Task: estimate the TASK on r2SCAN geometries result for Si3Ge (P-4m2) with Bi on 0.694% of the Si sites (2.5×10²⁰ cm⁻³) (ordered alloy, periodic array of neutral dopants, site beside 2 Si and 2 Ge, at the undoped r2SCAN lattice, site symmetry mm2, no spin-orbit coupling) (remark: not checked against measurements; another form is close in energy, and other methods may prefer it).
Answer: energy of the conduction valley at 0.33 of the way from Γ to Z relative to the band edge (undoped host) 0.254 eV and change on doping in the energy of the conduction valley at 0.33 of the way from Γ to Z relative to the band edge -0.019 eV

Q: What does HSE06 on r2SCAN geometries give for Si3Ge (space group P-4m2) in which B replaces 2.08% of the Si atoms (7.5×10²⁰ cm⁻³) (ordered alloy, periodic array of neutral dopants, site beside 4 Si, at the undoped r2SCAN lattice, site symmetry -42m, no spin-orbit coupling) (remark: not checked against measurements; another form is close in energy, and other methods may prefer it)?
A: The energy of the conduction valley at 0.33 of the way from Γ to Z relative to the band edge (undoped host) is 0.179 eV and the change on doping in the energy of the conduction valley at 0.33 of the way from Γ to Z relative to the band edge is 0.035 eV.

Task: estimate the LAK on r2SCAN geometries result for Si3Ge (space group P-4m2) in which Bi replaces 2.08% of the Si atoms (7.5×10²⁰ cm⁻³) (ordered alloy, periodic array of neutral dopants, site beside 2 Si and 2 Ge, at the undoped r2SCAN lattice, site symmetry mm2, no spin-orbit coupling) (remark: not checked against measurements; another form is close in energy, and other methods may prefer it).
Answer: energy of the conduction valley at 0.33 of the way from Γ to Z relative to the band edge (undoped host) 0.156 eV and change on doping in the energy of the conduction valley at 0.33 of the way from Γ to Z relative to the band edge -0.058 eV

Q: What does DFT (r2SCAN) give for Si3Ge (space group P-4m2) in which B replaces 6.25% of the Ge atoms (7.5×10²⁰ cm⁻³) (non-SOC calculation, ordered alloy host at its undoped r2SCAN lattice constants, periodic neutral impurity array) (remark: not checked against measurements)?
A: The energy of the conduction valley at 0.33 of the way from Γ to Z relative to the band edge (undoped host) is 0.189 eV and the change on doping in the energy of the conduction valley at 0.33 of the way from Γ to Z relative to the band edge is -0.024 eV.

Task: estimate the DFT (r2SCAN) result for Si3Ge (space group P-4m2) in which In replaces 2.08% of the Ge atoms (2.5×10²⁰ cm⁻³) (non-SOC calculation, ordered alloy host at its undoped r2SCAN lattice constants, periodic neutral impurity array) (remark: not checked against measurements).
Answer: energy of the conduction valley at 0.33 of the way from Γ to Z relative to the band edge (undoped host) 0.189 eV and change on doping in the energy of the conduction valley at 0.33 of the way from Γ to Z relative to the band edge -0.009 eV

Q: What does DFT (r2SCAN) give for Si3Ge (P-4m2 phase) in which phosphorus substitutes for 1.56% of the germanium (1.9×10²⁰ P atoms per cubic centimeter) (non-SOC calculation, ordered alloy host at its undoped r2SCAN lattice constants, periodic neutral impurity array) (remark: not checked against measurements)?
A: The energy of the conduction valley at 0.33 of the way from Γ to Z relative to the band edge (undoped host) is 0.189 eV and the change on doping in the energy of the conduction valley at 0.33 of the way from Γ to Z relative to the band edge is 0.009 eV.